Computed values

We ran r²SCAN+D3(BJ) on Ag$_2$CaSe$_4$Sn [I-4] and found that its calculated min. direct gap is 1.016 eV.
When Ag$_2$GeHgS$_3$Te [Cm] (biaxially strained by -1.5% in the (001) plane) is calculated with r2SCAN, the cell parameter a is 8.217 Å, the b is 7.922 Å, the c is 7.254 Å, the ρ$_{calc}$ is 5.989 g/cm^3, the mean nearest-neighbor separation is 2.400 Å and the shortest bond length from Hg to its first coordination sphere is 2.607 Å.